* Cu<sub>2</sub>InAlO<sub>4</sub> (space group #164), +2% (10-10) biaxial strain, out-of-plane dimension fixed: PET-OMAD-S+D3(BJ) (machine-learned potential) (remark: without LO-TO splitting) highest-frequency Γ mode without LO–TO splitting 703 cm-1
* Sr<sub>2</sub>TiSnO<sub>6</sub> (space group #87): r2SCAN CBM effective mass 0.62 mₑ
* MgCu4Sn (space group F-43m), at 8 GPa: PBEsol mean atomic volume 13 Å^3/atom
* HfZrTiN<sub>3</sub> (space group #44), -3% (001) biaxial strain: PET-OMAD-S (machine-learned potential) energy relative to the unstrained structure 31.93 meV per atom, mean in-plane normal stress in the tension-positive convention -16.47 GPa
* NaGe<sub>5</sub> (space group #113), uniaxial strain ε = -2% along [110]: r2SCAN mean atomic volume 20 Å^3/atom
* PdNiSi<sub>2</sub> (space group #31), uniaxial strain ∥ [010]: +2.4%, transverse dimensions constant: PBEsol avg. NN distance r<sub>NN</sub> 2.347 Å, minimum first-shell coordination distance d<sub>min</sub> of Si 2.342 Å, longest Si bond length in the first coordination shell 2.730 Å
* ZrGeSi<sub>4</sub>N<sub>8</sub> (space group #6), -3.6% (001) biaxial strain, out-of-plane dimension fixed: PBE0@PBE calculated lowest direct bandgap 4.569 eV
* BaCaHfZrO<sub>6</sub> (space group #47), at 6 GPa: PBEsol longest Hf bond length in the first coordination shell 2.039 Å, relative volume variation -3.235 %